Calculated properties

Compound; Symmetry; Method; Formation energy [eV per atom]; experiment
tetragonal Br4PbTl2; I-42d; r²SCAN+rVV10; -0.99; -
trigonal FH3KO4P; P3; r²SCAN+rVV10; -1.93; -
VIrBe; Pnma; r²SCAN; -0.53; -
orthorhombic Fe2S; Pnma; r²SCAN+rVV10; -0.07; -
orthorhombic GeRuU; Pnma; r²SCAN; -0.54; -
hexagonal ordered Hf0.5Zr0.5I3; P-62m; r²SCAN+rVV10; -1.06; -
tetragonal AsRbSr; P4/nmm; r²SCAN+rVV10; -0.97; -
Zr2TiTe3; P63/mmc; r²SCAN; -0.94; -
KAcTc2O6; P4/mmm; r²SCAN+rVV10; -2.40; -
tetragonal Au3GeSr; P4/nmm; r²SCAN; -0.56; -
rock-salt PbSe; Fm-3m; r²SCAN+rVV10; -0.67; formation enthalpy = -24.6 kcal/mol (clausthalite)
BaBeSi2O6; P21; r²SCAN; -3.13; -
AgZr2Se4; P2/m; r²SCAN+rVV10; -1.27; -
cubic FeGa6La2; Fm-3m; r²SCAN; -0.56; -
Sr2Ir5B4; Fmmm; r²SCAN; -0.65; -
NaPdPtZn3; C2221; r²SCAN; -0.43; -
rhombohedral AsNp2Po; R-3m; GGA-PBE; -0.48; -
CsVO2F2; Amm2; r²SCAN; -2.85; -
ZnHfTeO6; P321; r²SCANh; -2.16; -
monoclinic Al4O15Sr6Y2; C2; r²SCAN; -3.35; -
rhombohedral LiSe2Y; R-3m; r²SCANh; -2.01; -
rhombohedral Cd2H6KNa; R32; r²SCAN; -0.04; -
cubic Fe3Li4O8; P4132; r²SCAN+U; -1.72; -
CoMnF4; C2/m; r²SCAN+U; -2.59; -